First-principles data

| Compound | Case | Method | Remark | Result |
|---|---|---|---|---|
| α-cristobalite SiO2(101) with 4.9 single silanols per nm² | reaction O-SiH2(NHtBu)* + NH3 → O-SiH2(NH2)* + tBuNH2 (co-reactant's ligand exchange; following O-H* + SiH2(NHtBu)2 → O-SiH2(NHtBu)* + tBuNH2; the grafted Si is bonded to one O of the surface), 1.63 nm² cell | RPBE//r2SCAN+rVV10 | not checked against measurements | adsorption energy prior to reaction, negative for binding -0.34 eV; reaction energy after desorption of the gaseous product, relative to the separated reactants 0.00 eV; reaction energy at the most stable site found, from separated reactants to separated products -0.24 eV |
| Si(100)-(2×1):Cl with one Cl on each dimer atom | etch step (*Si)2(*SiCl)Si• + C2F6(g) → (*Si)2(*SiCl)SiF + CF3(CF2)(g) (the dangling bond taking F from C2F6), cell area 1.18 nm² | RPBE//r2SCAN+rVV10 | not checked against measurements | pre-reaction adsorption energy, negative for a bound state 0.21 eV; ΔEr from isolated reactants to desorbed products -0.41 eV; ΔE from separated reactants to adsorbed products, prior to desorption -0.31 eV; energy to desorb the gaseous product -0.10 eV |